Simulation summary

Crystal & Symmetry & Method & Remark & Formation energy from the elements [eV atom⁻¹] & expt. \\
\hline
cubic SnLa$_{3}$O & #221 & HSE06 & - & -1.6 & - \\
tetragonal Zn$_{3}$Au$_{2}$Cu & #123 & r²SCAN+rVV10 & - & -0.2 & - \\
tetragonal AlIn$_{4}$AgSe$_{8}$ & #111 & optPBE-vdW & - & -0.6 & - \\
monoclinic PtPbBaO$_{3}$ & #12 & HSE06 & - & -1.4 & - \\
Zn2Cd2STe3 & C2 & PBEsol & - & -0.5 & - \\
orthorhombic In$_{2}$GaP$_{3}$ & #44 & PBEsol & - & -0.3 & - \\
hexagonal RuCaAs & #187 & r2SCAN & - & -0.6 & - \\
BaAu2 & P6/mmm & RPA@r²SCAN & - & -0.7 & - \\
rhombohedral In$_{2}$SnS$_{2}$Te$_{2}$ & #160 & vdW-DF-cx & doubtful: it includes the strain energy of another functional's geometry & -0.4 & - \\
cubic Co$_{7}$Ge & #225 & r2SCAN & - & 0.0 & - \\
Li2InAlSe4 & I-4 & WC & - & -1.0 & - \\
orthorhombic Al$_{2}$RhRu$_{2}$Ti & #65 & r2SCAN & - & -0.9 & - \\
monoclinic HgCd$_{2}$MgSSe$_{3}$ & #6 & r²SCAN+SOC & - & -0.8 & - \\
Ge8SiC & Imm2 & r²SCAN+D3(BJ)-ATM & doubtful: it includes the strain energy of another functional's geometry & 0.3 & - \\
tetragonal ordered Sc$_{0.625}$Ga$_{0.375}$N & #99 & HSE06 & - & -1.3 & - \\
tetragonal Mg$_{2}$NaKAs$_{2}$ & #99 & r2SCAN & - & -0.8 & - \\
trigonal Mo$_{3}$SnS$_{5}$Te$_{3}$ & #156 & r²SCAN+D3(BJ) & - & -0.6 & - \\
Nb2TiAu2 & I4/mmm & r2SCAN & - & -0.1 & - \\
monoclinic InAgCd$_{2}$S$_{4}$ & #8 & PET-OMAD-S (machine-learned potential) & - & -0.5 & - \\
trigonal K$_{2}$CsBr$_{3}$ & #164 & r2SCAN & - & -2.1 & - \\
monoclinic GaInB$_{2}$P$_{3}$Sb & #8 & HSE06 & - & 0.0 & - \\
tetragonal Cu$_{3}$Rh$_{2}$Mo$_{3}$ & #115 & PET-OMat-S (machine-learned potential) & - & 0.1 & - \\
rhombohedral cadmium hafnate (CdHfO$_{3}$) & #148 & r²SCAN+D3(BJ) & doubtful: it includes the strain energy of another functional's geometry & -2.8 & - \\
rhombohedral MgBa$_{4}$Te$_{5}$ & #166 & PET-OMAD-S+D3(BJ) (machine-learned potential) & - & -1.5 & - \\
tetragonal magnesium silicide (Mg$_{2}$Si) & #129 & MACE-MPA-0 (machine-learned potential) & - & 0.0 & Mg2Si (cubic, Fm-3m): formation enthalpy -63.59 kJ/mol \\
tetragonal AlZn$_{2}$AgS$_{4}$ & #121 & LDA & - & -0.9 & - \\
monoclinic VMoSi$_{2}$ & #10 & PBEsol & - & -0.3 & - \\
tetragonal Sn$_{2}$MgBeAs$_{4}$ & #121 & PET-OMAD-S (machine-learned potential) & - & -0.2 & - \\
rhombohedral Al$_{7}$NAs$_{6}$ & #160 & r2SCAN & - & -0.6 & - \\
tetragonal ZnCu$_{2}$Hf$_{3}$ & #123 & LAK & doubtful: it includes the strain energy of another functional's geometry & -0.1 & - \\
Ag2Ru5 & I4/mmm & MACE-MPA-0 (machine-learned potential) & - & 0.2 & - \\
tetragonal ZnLuCa & #107 & r2SCAN & - & -0.2 & - \\